crystal & symmetry & method & result \\
\hline
PdCu$_{2}$ & I4/mmm, No. 139 & DFT (r2SCAN) & interband ε2 (0.5 eV) 8.4; interband ε2 (0.75 eV) 22; interband ε2 (1 eV) 35; interband ε2 (1.25 eV) 30; interband ε2 (1.5 eV) 22; interband ε2 (2 eV) 15 \\
YRhPtSi$_{2}$ & P4/nmm, No. 129 & DFT (r2SCAN) & interband ε2 (3 eV) 11; interband ε2 (5 eV) 8.0 \\
ThMo$_{2}$Si$_{2}$C & P4/mmm, No. 123 & DFT (r2SCAN) & interband ε2 (0.5 eV) 55; interband ε2 (0.75 eV) 38; interband ε2 (1 eV) 30; interband ε2 (1.25 eV) 23; interband ε2 (1.5 eV) 30; interband ε2 (2 eV) 22 \\
Cu3Sn4O12 & Im-3 & DFT (r2SCAN) & interband ε2 (0.5 eV) 0.00; interband ε2 (0.75 eV) 0.00; interband ε2 (1 eV) 0.00; interband ε2 (1.25 eV) 0.20; interband ε2 (1.5 eV) 2.3; interband ε2 (2 eV) 5.1 \\
NbW$_{6}$Mo & Cmmm, No. 65 & DFT (r2SCAN) & interband ε2 (3 eV) 21; interband ε2 (5 eV) 22 \\
Ca3NiIn3Sn2 & P-62m & DFT (r2SCAN) & interband ε2 (0.5 eV) 19; interband ε2 (0.75 eV) 20; interband ε2 (1 eV) 33; interband ε2 (1.25 eV) 37; interband ε2 (1.5 eV) 29; interband ε2 (2 eV) 23 \\
Sc2Zn2In & Cmmm & DFT (r2SCAN) & interband ε2 (3 eV) 11; interband ε2 (5 eV) 12 \\
SrAl2H2 & P-3m1 & DFT (r2SCAN) & interband ε2 (3 eV) 15; interband ε2 (5 eV) 5.8 \\
V$_{6}$Mo$_{5}$Al & Immm, No. 71 & DFT (r2SCAN) & interband ε2 (0.5 eV) 94; interband ε2 (0.75 eV) 89; interband ε2 (1 eV) 70; interband ε2 (1.25 eV) 56; interband ε2 (1.5 eV) 43; interband ε2 (2 eV) 29 \\
Y$_{8}$Ge$_{3}$PSe$_{3}$ & R-3m, No. 166 & r2SCAN+rVV10 & interband ε2 (0.5 eV) 26; interband ε2 (0.75 eV) 15; interband ε2 (1 eV) 12; interband ε2 (1.25 eV) 12; interband ε2 (1.5 eV) 12; interband ε2 (2 eV) 11 \\
Ag$_{5}$Au$_{2}$Zn$_{4}$ & C2/m, No. 12 & DFT (r2SCAN) & interband ε2 (3 eV) 6.5; interband ε2 (5 eV) 3.7 \\
Mg2PtGe2 & C2/m & DFT (r2SCAN) & interband ε2 (3 eV) 18; interband ε2 (5 eV) 7.2 \\
In$_{3}$Sn$_{3}$Se$_{8}$ & R-3m, No. 166 & r2SCAN+rVV10 & interband ε2 (3 eV) 9.1; interband ε2 (5 eV) 12 \\
Mg2Pd3Cu3 & Pmmm & DFT (r2SCAN) & interband ε2 (3 eV) 8.9; interband ε2 (5 eV) 5.5 \\
Ti$_{8}$C$_{3}$P$_{2}$N$_{3}$ & P-3m1, No. 164 & DFT (r2SCAN) & interband ε2 (0.5 eV) 96; interband ε2 (0.75 eV) 53; interband ε2 (1 eV) 40; interband ε2 (1.25 eV) 34; interband ε2 (1.5 eV) 36; interband ε2 (2 eV) 14 \\
IrPt$_{2}$Sb$_{6}$ & P-31m, No. 162 & DFT (r2SCAN) & interband ε2 (0.5 eV) 25; interband ε2 (0.75 eV) 19; interband ε2 (1 eV) 10; interband ε2 (1.25 eV) 15; interband ε2 (1.5 eV) 19; interband ε2 (2 eV) 32 \\